| crystal | case | functional | gain in potential energy (at 72.46 fs) [eV] | gain in potential energy (at 84.42 fs) [eV] | gain in potential energy (at 96.98 fs) [eV] | gain in potential energy (at 110.08 fs) [eV] | gain in potential energy (at 123.28 fs) [eV] |
|---|---|---|---|---|---|---|---|
| initially bare Si(100), with buckled dimers (p(2×2)), then modified (added HBr: 1.7 per nm²) | recoil ejection of SiBr from the surface, kick along the outward normal to the group SiBr as a whole, which has 3 Si-Si bonds to the surface and whose Si lies 2.08 Å below the highest atom, 1.18 nm² cell at 0 K, one trajectory after a recoil of 18.89 eV | r²SCAN molecular dynamics | 8.19 | 8.91 | 9.47 | 9.80 | 9.89 |